Simulation summary

Cr3Si-type Mo₃Pt (-2% biaxial strain in the (001) plane) was studied in r2SCAN, where its calculated band gap equals 0.0 eV. Measurements on unstrained Mo3Pt (A15, Pm-3n) find a band gap of 0 eV (a metal, no gap).